Computed values

ZrB12 (Fm-3m) | rev-vdW-DF2 (remark: not checked against measurements) | harmonic enthalpy of formation at 298 K: -0.235 eV/atom
tetragonal ZrAl3 | optB88-vdW//rev-vdW-DF2 | harmonic enthalpy of formation at 298 K: -0.494 eV/atom
V8N (P42/mnm) | rev-vdW-DF2 (remark: not checked against measurements) | harmonic enthalpy of formation at 298 K (from solid V and N2 gas at 1 bar): -0.362 eV/atom
B2 ScAl (Pm-3m) | RPBE//rev-vdW-DF2 | harmonic enthalpy of formation at 298 K: -0.433 eV/atom
CoB (Pnma) | r²SCAN+rVV10//rev-vdW-DF2 (remark: not checked against measurements) | harmonic enthalpy of formation at 298 K: -0.322 eV/atom
Ti3B4 (Immm) | optB88-vdW//rev-vdW-DF2 (remark: not checked against measurements) | harmonic enthalpy of formation at 298 K: -0.937 eV/atom
Ta5P3 (Pnma) | rev-vdW-DF2 (remark: not checked against measurements) | harmonic enthalpy of formation at 298 K (from solid Ta and black phosphorus): -0.770 eV/atom
Ta3O8 (Pmma) | optB88-vdW//rev-vdW-DF2 (remark: not checked against measurements; open d shells are described poorly without a U) | harmonic enthalpy of formation at 298 K (from solid Ta and O2 gas at 1 bar): -2.875 eV/atom
Co3B (Pnma) | rev-vdW-DF2 (remark: not checked against measurements) | harmonic enthalpy of formation at 298 K: -0.189 eV/atom
PdBr2 (C2/c) | RPBE//rev-vdW-DF2 (remark: not checked against measurements; counts from a falsely ferromagnetic state of an element; has imaginary modes) | harmonic enthalpy of formation at 298 K (from solid Pd and Br2 gas at 1 bar): -0.307 eV/atom
β1-Ni3Si | RPBE//rev-vdW-DF2 | harmonic enthalpy of formation at 298 K: -0.431 eV/atom
orthorhombic WO2 (Pnma) | rev-vdW-DF2 (remark: not checked against measurements) | harmonic enthalpy of formation at 298 K (from solid W and O2 gas at 1 bar): -2.067 eV/atom
cubic Sc2O3 (Ia-3) | r²SCAN+rVV10//rev-vdW-DF2 (remark: not checked against measurements; counts from a magnetic state of an element, which rev-vdW-DF2 finds nonmagnetic) | harmonic enthalpy of formation at 298 K (from solid Sc and O2 gas at 1 bar): -3.913 eV/atom
Ta3P (P42/nbc) | RPBE//rev-vdW-DF2 (remark: not checked against measurements) | harmonic enthalpy of formation at 298 K (from solid Ta and black phosphorus): -0.601 eV/atom
marcasite-type RuP2 (Pnnm) | optB88-vdW//rev-vdW-DF2 (remark: not checked against measurements) | harmonic enthalpy of formation at 298 K (from solid Ru and black phosphorus): -0.594 eV/atom
Co2Si (Pnma) | r²SCAN+rVV10//rev-vdW-DF2 | harmonic enthalpy of formation at 298 K: -0.352 eV/atom
anti-rutile Ti2N | rev-vdW-DF2 (remark: not checked against measurements) | harmonic enthalpy of formation at 298 K (from solid Ti and N2 gas at 1 bar): -1.429 eV/atom
Co23B6 (Fm-3m) | RPBE//rev-vdW-DF2 (remark: not checked against measurements; a lower electronic state may exist) | harmonic enthalpy of formation at 298 K: -0.143 eV/atom
ZrCl (R-3m) | RPBE//rev-vdW-DF2 (remark: not checked against measurements; its phonons are doubtful) | harmonic enthalpy of formation at 298 K (from solid Zr and Cl2 gas at 1 bar): -1.211 eV/atom
TaF5 (C2/m) | RPBE//rev-vdW-DF2 (remark: not checked against measurements; has imaginary modes) | harmonic enthalpy of formation at 298 K (from solid Ta and F2 gas at 1 bar): -3.119 eV/atom
Ti2C (Fd-3m) | r²SCAN+rVV10//rev-vdW-DF2 (remark: not checked against measurements) | harmonic enthalpy of formation at 298 K: -0.787 eV/atom
Hf5Si3 (P63/mcm) | rev-vdW-DF2 | harmonic enthalpy of formation at 298 K: -0.728 eV/atom
V4Al23 (P63/mmc) | r²SCAN+rVV10//rev-vdW-DF2 | harmonic enthalpy of formation at 298 K: -0.176 eV/atom
Ta2B (I4/mcm) | RPBE//rev-vdW-DF2 (remark: not checked against measurements; has imaginary modes) | harmonic enthalpy of formation at 298 K: -0.544 eV/atom
3R-ZrCl2 | RPBE//rev-vdW-DF2 (remark: not checked against measurements) | harmonic enthalpy of formation at 298 K (from solid Zr and Cl2 gas at 1 bar): -1.537 eV/atom
AlB2-type NbB2 (P6/mmm) | RPBE//rev-vdW-DF2 (remark: not checked against measurements) | harmonic enthalpy of formation at 298 K: -0.727 eV/atom
B2 RhAl (Pm-3m) | r²SCAN+rVV10//rev-vdW-DF2 | harmonic enthalpy of formation at 298 K: -1.152 eV/atom
MoCl4 (P-31m) | rev-vdW-DF2 (remark: not checked against measurements; has imaginary modes; open d shells are described poorly without a U) | harmonic enthalpy of formation at 298 K (from solid Mo and Cl2 gas at 1 bar): -0.981 eV/atom
Sc7Cl12 (R-3) | RPBE//rev-vdW-DF2 (remark: not checked against measurements; has imaginary modes; its phonons are doubtful; open d shells are described poorly without a U) | harmonic enthalpy of formation at 298 K (from solid Sc and Cl2 gas at 1 bar): -1.664 eV/atom
Ir3Si4 (Pnma) | optB88-vdW//rev-vdW-DF2 | harmonic enthalpy of formation at 298 K: -0.568 eV/atom
Ti8C5 (R-3m) | RPBE//rev-vdW-DF2 (remark: not checked against measurements) | harmonic enthalpy of formation at 298 K: -0.744 eV/atom
Nb4N5 (I4/m) | rev-vdW-DF2 (remark: not checked against measurements) | harmonic enthalpy of formation at 298 K (from solid Nb and N2 gas at 1 bar): -1.206 eV/atom